- amorphous SiO2 with 4.1×10¹⁴ OH/cm², reaction O-H* + HfCp(OMe)3 → O-Hf(C5H5)(OMe)2* + MeOH (HfCp(OMe)3 = (cyclopentadienyl)trimethoxohafnium) at a full inhibitor layer of bis(dimethylamino)dimethylsilane (bound by SiMe2(NMe2)2 + H* → SiC4H12N* + C2H7N; 2.1 per nm²), less one molecule per cell,, surface cell area 1.45 nm², p = 10 Pa: transition-state theory on HSE06-D3(BJ)//r2SCAN+rVV10 (remark: not checked against measurements; one patch of a glass that a learned potential made; the reference layer relaxed to a lower form; the slab has a lower form; with estimated vibrations) log10 of the net turnover frequency in s⁻¹ at 150 °C, neglecting competing reactions 1.7, log10 of the net turnover frequency in s⁻¹ at 250 °C, neglecting competing reactions 0.4, log10 of the net turnover frequency in s⁻¹ at 350 °C, neglecting competing reactions -0.5